Calculations on the reaction Ir(MeCp)(cod)(g) + 9/2 CH3OH(g) → Ir(s) + 7 C2H4(g) + 9/2 HCHO(g) (cod: 1,5-cyclooctadiene) with ωB97M-V with measured sublimation enthalpies (remark: this method missed its lab check) yield a reaction enthalpy at 298 K of 6.42 eV.
With CCSD(T) with measured sublimation enthalpies and rev-vdW-DF2's formation energy of the solid, we obtain for the reaction Ni(tmeda)Cl2(g) + 8/3 SiH3CH3(g) → NiSi2(s) + tmeda(g) + 2/3 SiHCl3(g) + 4/3 C2H4(g) + 5 H2(g) (tmeda: tetramethylethylenediamine) a reaction enthalpy at 298 K of 0.56 eV.
With ωB97M-V with measured sublimation enthalpies and rev-vdW-DF2's formation energy of the solid, we obtain for the reaction Ru(EtCp)2(g) + AlH3(N(CH3)3)(g) → RuAl(s) + 23/18 EtCpH(g) + 1/18 N(CH3)3(g) + 17/18 CH3NCH2(g) + 3 C2H4(g) (EtCpH: 1-ethylcyclopentadiene) (remark: this method missed its lab check) a reaction enthalpy at 298 K of 1.28 eV.
With ωB97M(2) with measured sublimation enthalpies and rev-vdW-DF2's formation energy of the solid, we obtain for the reaction Cu(hfac)(cod)(g) + 3 Al(CH3)3(g) → CuAl2(s) + Al(hfac)(CH3)2(g) + cod(g) + 7/3 CH3CCH(g) + 35/6 H2(g) (cod: 1,5-cyclooctadiene, hfac: hexafluoroacetylacetonate) (remark: the same calculation in ωB97M-V missed its lab check) a reaction enthalpy at 298 K of 4.13 eV.